First-principles data

| Formula | Space group | System | Functional | Remark | Result |
|---|---|---|---|---|---|
| asymmetric 71° grain boundary (0 0 1)/(-2 0 1) in δ-Ni2Si | - | - | r2SCAN | - | interfacial excess volume per unit area 0.16 angstrom; nearest-neighbor Si-Si distance (shortest) 3.01 angstrom; shortest Si-Ni contact 2.16 angstrom; nearest-neighbor Ni-Ni distance (shortest) 2.43 angstrom |
| aqueous [WO3(C6H4O2)(H2O)]²⁻ | - | distorted octahedral, singlet, ligand bound by 2 phenolic O; ligand, in any protonation state: catecholate | B3LYP-D4/C-PCM with no outer waters | - | bond length from W to the ligand's phenolic O 2.117 Å; shortest bond length from W to oxo 1.773 Å; longest bond length from W to oxo 1.787 Å; W–OH2 bond length 2.569 angstrom |
| one N atom on free-standing graphene with a six-atom hole (one ring) whose 6 rim atoms are replaced by N | - | - | r2SCAN+rVV10 | r2SCAN+rVV10 missed the one such barrier measured; the atom falls into the opening, which then holds it; a hop in from further out wasn't calculated; leaving the opening costs more; changing places with one of the sheet's atoms may be far easier | ΔE‡ for passage through the sheet (from the landing site) 0.00 eV |
| InGaZnO4 | P2/m | Au on Ga's site, with its cations ordered, net spin 0 μB at charge 0 and 1 μB at charge -1 | HISS | such values missed their lab check | vertical electron photoionization energy of the defect in charge state -1 2.38 eV; photon energy of vertical emission on hole capture at charge -1, if radiative 1.66 eV |
| GaN(10-10), with one NH2 on each top Ga and one H on each top N | - | etch step *NH + HCl(g) → Cl (on 1 Ga) + *NH-H (HCl splitting its H-Cl bond), 0.99 nm² cell | r2SCAN+rVV10 | - | d(N–H) of the new bond in the product 1.02 angstrom |
| SnF$_{4}$(001) | - | reaction Sn(acac)* + 3 F* → Sn vacancy + SnF3(acac)(g) at a top Sn atom (originally bonded to 6 F), 1.65 nm² slab cell | RPBE//r2SCAN+rVV10 | not checked against measurements | energy to desorb the etch product 1.14 eV |
| Al(CH3CH(CH2)CH3)(Me-amd) adsorbed on Al/Rh-terminated RhAl(110) | - | Me-amd: N,N'-dimethylacetamidinate | r2SCAN+rVV10//rev-vdW-DF2 | the same calculation in rev-vdW-DF2 missed its lab check | ΔE$_{form}$ (ref. Al(s), CH$_{4}$(g), NH$_{3}$(g), H$_{2}$(g)) 4.44 eV |
| the gas-phase dissociative ionization e⁻ + AlH(NEtMe) → AlH⁺ + NEtMe + 2 e⁻ | - | - | B2GP-PLYP-D3(BJ)//ωB97X-D3(BJ) | not checked against measurements | thermodynamic energy threshold E$_{thr}$ at 0 K 10.61 eV |
| 3C-SiC:Ge (F-43m, 0.926% of Si sites, [Ge] = 4.5×10²⁰ cm⁻³) | - | periodically doped with neutral impurities, r2SCAN cell parameters from before doping, excluding SOC | LAK on r2SCAN geometries | not checked against measurements | VBM shift upon doping, with host-core alignment 0.003 eV; spectral weight retained by the valence band edge 100 %; fraction of the valence band edge state on germanium 0.4 %; dopant-induced CB edge shift (host-core reference) 0.006 eV; retained spectral weight at the conduction band minimum (CBM) 100 %; germanium character of the conduction band edge 0.7 % |
| gaseous InF(OH)2 | - | name: fluorodihydroxoindium | PBE0-D3(BJ)//ωB97X-D3(BJ) | not checked against measurements | vertical IE 11.32 eV; adiabatic IP 10.58 eV; vertical electron affinity 0.76 eV; adiabatic electron affinity 1.65 eV; anion VDE 2.80 eV |
| zincblende gallium(III) antimonide | F-43m | substitutional Ru impurity at the Ga site (RuGa) | r2SCAN+rVV10 | - | d$_{NN}$(Ru–Sb) at q = +1 2.56 angstrom; distance of the Ru atom from the lattice site, charge +1 0.12 angstrom; d$_{NN}$(Ru–Sb) at q = 0 2.55 angstrom; distance of the Ru atom from the lattice site, charge 0 0.03 angstrom; d$_{NN}$(Ru–Sb) at q = -1 2.52 angstrom; distance of the Ru atom from the lattice site, charge -1 0.25 angstrom |
| β-Si3N4 | P63/m | Mn on Si's site, charge -2, spin 5/2, about Cs symmetry, nucleus: N with 2 Si at 1.64 Å and 1 Mn at 1.99 Å, 1.99 Å from the atom with the most spin | HSE06 | - | p-orbital spin population in the atom's PAW sphere 0.017 electrons |
| tetragonal pentatungsten trisilicide (W$_{5}$Si$_{3}$) | I4/mcm | Si-on-W antisite defect (SiW), Wyckoff multiplicity 4, site symmetry -42m | r2SCAN + dilute-defect thermodynamics with r2SCAN vibrations | not checked against measurements | log10 of the equilibrium defect site fraction (per lattice site) at 400 °C, on-stoichiometry -10.4; log10 c$_{eq}$ (per lattice site) at 400 °C, Si-rich by 0.2 at.% -4.2; log10 c$_{eq}$ (per lattice site) at 400 °C, W-rich by 0.2 at.% -12.7 |
| the 180° domain wall on (010) in polar orthorhombic (Pca21) HfO2 | - | with the tetragonal pattern reversed and the polar layers in register, which is locally Pbca, at +1% biaxial strain across the polar axis | HSE06 on r2SCAN+rVV10 geometries | not checked against measurements | calculated band gap E$_{g}$ (of a single domain, on the supercell's k-mesh) 6.10 eV; calculated band gap E$_{g}$ (with the walls, on the supercell's k-mesh) 5.99 eV; valence band maximum referenced to the monodomain VBM -0.01 eV; ΔE$_{CBM}$ (vs. single domain) -0.12 eV |
| amorphous Al$_{2}$O$_{3}$ surface bearing 7.2 OH groups per nm² | - | full inhibitor layer of hexanethiol (bound by HexSH + OH* → C6H13S* + H2O), 1.11 nm² surface unit cell, packing density 4.5 molecules/nm² | ωB97M-V//r2SCAN+rVV10 | r2SCAN+rVV10 missed its lab check on layers' densities and losses; one patch of a glass that a learned potential made; the slab has a lower form | layer-averaged reaction energy per molecule -0.15 eV; ΔE for re-adding the most weakly bound molecule to the layer -0.28 eV |
| Ga$_{2}$O$_{3}$ in the amorphous phase | - | Ga atom (neighbours O at 1.88, 1.89, 1.95, 1.98 and 2.04 Å; nearest metal Ga at 2.84 Å; 3.56 Å from the defect) at an O vacancy (charge +1; the missing O was bonded to 3 Ga; nearest metals Ga at 1.8 Å, Ga at 1.8 Å, Ga at 1.9 Å, Ga at 3.4 Å and Ga at 3.5 Å) | r2SCAN | a learned potential made the glass; this form is never the stable one in HSE06 | s contribution to the local spin moment in the PAW sphere 0.002 electrons; p-orbital spin population in the atom's PAW sphere 0.002 electrons; n$_{d}$↑ − n$_{d}$↓ in the atom's PAW sphere 0.001 electrons |
| isolated system of one neutral phosphorus atom and one neutral sulfur atom | - | spin treatment: unrestricted, state: lowest found | scalar-relativistic CCSD(T) | unlike r2SCAN's | number of unpaired electrons (n$_{α}$ − n$_{β}$) at r = 0.5 Å 1 |
| clean C54-TiSi$_{2}$(001) | - | intact adsorbed MoO2Cl2, θ = 0.64 nm⁻² | r2SCAN on r2SCAN+rVV10 geometries | the thin slab distorts; the surface is metastable, as it has a lower form; partly dissociated, with a bond stretched by over 18%; at best metastable, as a reacted form is lower | electron work function (EWF) with adsorbate 4.26 eV |
| F⁻ attack on SiH$_{3}$-H in water with cleavage of the Si–H bond | - | 3 extra explicit H2O, [etchant] = 1 M, associative pathway | DLPNO-CCSD(T)/CBS//B3LYP-D4 plus ωB97M-V/SMD solvation | this method missed its lab check | reactant-complex free energy at 25 °C, referenced to the free reactants 28.2 kJ mol⁻¹; ΔG$_{TS1}$ relative to the sum of the isolated reactants (Si–F bond making, T = 25 °C) 70.5 kJ mol⁻¹; relative Gibbs energy of the intermediate adduct (25 °C, separated reactants taken as zero) 59.8 kJ mol⁻¹; free energy of the Si–H cleavage/H-transfer transition state TS2 at 25 °C relative to the reactants at infinite separation 115.3 kJ mol⁻¹; G(product complex) − G(separated reactants) at 25 °C -19.3 kJ mol⁻¹ |
| electron-impact dissociative attachment of GaCl$_{2}$(NH$_{2}$) gas forming GaCl(NH$_{2}$) and Cl⁻ | - | - | ωB97M-V//ωB97X-D3(BJ) | not checked against measurements | thermodynamic energy threshold E$_{thr}$ at 0 K 0.76 eV |
| 3C-SiC | F-43m | Na on C's site, charge +3, Na relaxed off the site | HSE06 | from a small supercell, whose images affect the defect strongly | d(Na–Si) for the 3 closest Si neighboring Na or its starting site 2.33 angstrom; d(Na–C) for the 3 closest C neighboring Na or its starting site 2.34 angstrom; distance r(Na–Si) to the 4th nearest Si (counting atoms neighbouring Na or its site before relaxation) 2.89 angstrom |
| breakdown of CHCO already adsorbed on ruthenium (10-15) into CH* and CO* | - | - | r2SCAN+rVV10//rev-vdW-DF2 | the same calculation in rev-vdW-DF2 missed its lab check | activation barrier relative to the adsorbed reactant 0.68 eV |
| solid Zr(C13H15)(C7H7) (C13H15 has SMILES CC(C)(C)[c-]1ccc2ccccc21, C7H7 has SMILES C1=CC=C[CH-]C=C1) | - | molecular crystal, space group P21/c, Z = 4 in the primitive cell | rev-vdW-DF2 | - | average zirconium–carbon bond length 2.418 angstrom; shortest intermolecular C···H distance 2.63 angstrom; closest intermolecular H···H contact 2.17 angstrom; closest intermolecular C···C contact 3.39 angstrom |
| O on As's site with added H near the interface of Al2O3 on As-terminated In0.5Ga0.5As(001) | - | interface 1 (Al$_{2}$O$_{3}$ on the upper As-terminated In$_{0.5}$Ga$_{0.5}$As(001) face), 4.4 Å into the In$_{0.5}$Ga$_{0.5}$As | r2SCAN | one site in one model; not checked against measurements | binding energy (positive if bound) relative to interstitial H 9.1 Å into the In0.5Ga0.5As (Fermi level at the VBM of In0.5Ga0.5As) 1.03 eV; binding energy (positive if bound) relative to interstitial H 9.1 Å into the In0.5Ga0.5As (Fermi level at mid-gap of In0.5Ga0.5As) 1.22 eV; binding energy (positive if bound) relative to interstitial H 9.1 Å into the In0.5Ga0.5As (Fermi level at the CBM of In0.5Ga0.5As) 1.41 eV |